Computed values

KOsOBr4 in C2/m, #12, atomically thin sheet, layer number N = 1 by r2SCAN+rVV10 (remark: doubtful) => N(E) within ~0.2 eV of EF 0.821 states/eV per atom, maximum site-projected spin moment 0.000 μ_B
Hf2MoIn(110) surface in P4/mmm, #123, t_film = 4.8 Å by MGGAC => N(E) within ~0.2 eV of EF 1.068 states/eV per atom
Sr3Ca4Zn in P4/mmm, #123 by BEEF-vdW => N(E) within ~0.2 eV of EF 1.247 states/eV per atom
FeRhCo2 in I-4m2, #119 by r2SCAN => N(E) within ~0.2 eV of EF 0.704 states/eV per atom, Fermi-surface average of vF 3.985 10⁵ m/s, spin polarization around the Fermi energy -58.41 %, maximum site-projected spin moment 3.079 μ_B
BaPdGa in P213, (110) surface, 9.6 Å film by HSE12 => N(E) within ~0.2 eV of EF 0.491 states/eV per atom
Hf2Zr2N3 in C2/m, #12 by OFR2 => N(E) within ~0.2 eV of EF 0.371 states/eV per atom
TaNb2VN4(11-20) surface in P-6m2, #187, t_film = 4.3 Å by r2SCAN => N(E) within ~0.2 eV of EF 0.720 states/eV per atom
WAg in Cmme, (100) surface, 9.4 Å film by HSE06 => N(E) within ~0.2 eV of EF 0.467 states/eV per atom
Sc2ZnAl2 in P4/mbm, (100) surface, 13.1 Å film by SG4 => N(E) within ~0.2 eV of EF 0.811 states/eV per atom
FeCo8(100) surface in I4/mmm, #139, t_film = 11.1 Å by r2SCAN => N(E) within ~0.2 eV of EF 0.868 states/eV per atom, spin polarization around the Fermi energy -72.05 %, maximum site-projected spin moment 2.818 μ_B
SrPt2ZnGe, thin (100)-oriented layer, ca. 9 Å thick, in the ordered crystal's own setting, outermost Pt sites occupied by Pd by HSE12s (remark: doubtful) => N(E) within ~0.2 eV of EF 0.377 states/eV per atom
V2Pd3 in Cmcm, #63 by MS-B86bl => N(E) within ~0.2 eV of EF 1.254 states/eV per atom
HfAgCuIn, thin (110)-oriented layer, thickness ≈ 14 Å, Au substituted for the outermost Ag by PBEsol => N(E) within ~0.2 eV of EF 0.434 states/eV per atom
TaNbCrRu, thin (110)-oriented layer, ≈11-Å-thick layer by PBEsol => N(E) within ~0.2 eV of EF 0.999 states/eV per atom
SrCuAsF(101) surface in P4/nmm, #129, t_film = 11.0 Å by PBEsol => N(E) within ~0.2 eV of EF 0.402 states/eV per atom
MnFe2Ni3(100) surface in C2/m, #12, t_film = 14.9 Å by r2SCAN => N(E) within ~0.2 eV of EF 0.863 states/eV per atom, spin polarization around the Fermi energy -64.57 %, maximum site-projected spin moment 3.678 μ_B
LaPtAuSi2(100) surface in P4/nmm, #129, t_film = 8.6 Å by SCAN+rVV10 => N(E) within ~0.2 eV of EF 0.548 states/eV per atom
Ir2Rh in I4/mmm by r2SCAN => N(E) within ~0.2 eV of EF 0.969 states/eV per atom, Fermi-surface average of vF 6.306 10⁵ m/s
ZrIrP(100) surface in Pnma, #62, t_film = 6.5 Å by GAM => N(E) within ~0.2 eV of EF 0.510 states/eV per atom
Ba2CuO4(001) surface in I4/mmm, #139, t_film = 19.1 Å by r2SCAN => N(E) within ~0.2 eV of EF 0.523 states/eV per atom
Mn2AsSb(11-20) surface in P-6m2, #187, t_film = 7.5 Å by v2-sregTM => N(E) within ~0.2 eV of EF 0.602 states/eV per atom, spin polarization around the Fermi energy -5.99 %, maximum site-projected spin moment 3.698 μ_B
Ta3W4Mo in P4/mmm, #123 by r2SCAN => N(E) within ~0.2 eV of EF 0.473 states/eV per atom
Ti2Pt2In(100) surface in P4/mbm, #127, t_film = 7.4 Å by HSE06 => N(E) within ~0.2 eV of EF 0.505 states/eV per atom
MnAgZn in P4/nmm, (100) surface, 6.9 Å film by r2SCAN => N(E) within ~0.2 eV of EF 0.514 states/eV per atom, spin polarization around the Fermi energy -0.74 %, maximum site-projected spin moment 3.830 μ_B
Hf2Ru(101) surface in P4/mmm, #123, t_film = 12.3 Å by r2SCAN+SOC => N(E) within ~0.2 eV of EF 0.768 states/eV per atom
Au2AgZn, (110) film, about 10 Å thick, with Cu for the outermost Ag by PBEsol (remark: doubtful) => N(E) within ~0.2 eV of EF 0.233 states/eV per atom
Y2PtIn, thin (110)-oriented layer, ca. 10 Å thick, in the ordered crystal's own setting, outermost In sites occupied by Ga by rev-vdW-DF2 => N(E) within ~0.2 eV of EF 0.664 states/eV per atom
TaW2S3Se3 in Cm, #8, atomically thin sheet, 3 layers thick by r2SCAN => N(E) within ~0.2 eV of EF 0.314 states/eV per atom
Sr2IrNiO6 in I4/m, (100) surface, 8.2 Å film by LDA => N(E) within ~0.2 eV of EF 0.811 states/eV per atom, spin polarization around the Fermi energy 4.02 %, maximum site-projected spin moment 1.214 μ_B
Hf5MnRh4 in P4/mmm by LDA (remark: doubtful) => N(E) within ~0.2 eV of EF 0.742 states/eV per atom
Hf2TaSe4Te2 in C2/m, #12 by r2SCAN+D3(BJ) => N(E) within ~0.2 eV of EF 0.335 states/eV per atom
V5W4Cr in P4/mmm, (110) surface, 4.3 Å film by r2SCAN => N(E) within ~0.2 eV of EF 1.448 states/eV per atom